Simulation summary

compound	symmetry	case	theory	remark	result
TaNb₂P₃	Fdd2, #43	shear strain of +3% between the [010] and [001] directions	PBE0	doubtful: the step to a band edge, which was taken from another method's bands, may not hold here	calculated band gap 0.8 eV
rock-salt SnP	-	-	PBEsol	-	volume 21 Å³ per atom
InAlSb₂	P3m1, #156	+1.5% [11-20] uniaxial strain, lateral dimensions fixed	PET-MAD-S 1.6 (machine-learned potential)	-	lowest optical phonon at the zone centre (negative if imaginary) 42.20 cm⁻¹
LiPNF	R3m, #160	-	PBE+D3(BJ)	-	volume 11 Å³ per atom
HfGeSi₂O₈	P3m1, #156	-	HSE06@PBE	-	calculated smallest direct gap 5.955 eV
HfSSe	P2₁/m, #11	-0.8% uniaxial strain parallel to [001]	SevenNet-l3i5+D3(BJ) (machine-learned potential)	-	volume 23 Å³ per atom
ZrSi2O6	C222	+1.5% shear strain between [001] and [100]	CHGNet 0.3.0 (machine-learned potential)	-	energy relative to the unstrained cell 0.217 meV/atom; shear stress 0.283 GPa
B2 HfRu	Pm-3m	-	LDA	-	calculated band gap 0.0 eV
In₂GaAlSe₆	R3, #146	-	MACE-MPA-0 (machine-learned potential)	-	elastic constant C44 9.10 GPa; Poisson's ratio (Hill average) 0.391; longitudinal speed of sound in a polycrystal 3.802 km/s; transverse speed of sound in a polycrystal 1.610 km/s; elastic Debye temperature 188.1 K
Ga₂SeS	P6₃mc, #186	-	PBE+D3(BJ)	-	density 4.475 g/cm³; mean distance to the nearest neighbour 2.419 Å; lattice constant a 3.694 Å; lattice constant c 15.73 Å; mean distance from the Ga site to its 4 nearest neighbours 2.428 Å
WC-type NbN	P-6m2	-0.75% biaxial strain in the (11-20) plane	PBE	without LO-TO splitting	highest zone-center phonon 538 cm⁻¹
Sc₃AlN₄	Pmmm, #47	(100)-plane biaxial strain: +0.75%	TPSS	-	calculated smallest direct gap 0.425 eV